Computed values

Within DD-PBE0 on HSE06 geometries, a W-for-Hf substitution in monoclinic hafnium oxide (charge -1, spin 3/2, about C1 symmetry, nucleus: Hf with 7 O at 2.04 to 2.24 Å, 3.15 Å from the atom with the most spin) (remark: hardly checked against measurements for such a metal; the isotropic part lacks core polarization) is found to have a ¹⁷⁷Hf isotropic hyperfine parameter a_iso of 7.58 MHz and a ¹⁷⁷Hf anisotropic hyperfine parameter b (A∥ = a + 2b) of 0.17 MHz.